Simulation summary

Within r2SCAN meta-GGA, Ca2RhSi2 in C2/m, No. 12 is found to have an ε_2^inter(0.5 eV) of 33, an ε_2^inter(0.75 eV) of 25, an ε_2^inter(1 eV) of 16, an ε_2^inter(1.25 eV) of 13, an ε_2^inter(1.5 eV) of 16 and an ε_2^inter(2 eV) of 15.
CaCuGa in Pnma, No. 62 was studied in r2SCAN meta-GGA, where its ε_2^inter(3 eV) equals 8.1 and its ε_2^inter(5 eV) equals 5.3.